DFT results

r2SCAN predicts that Al6PdSr2 (space group P-3m1) has a volume of 21 Å³ per atom.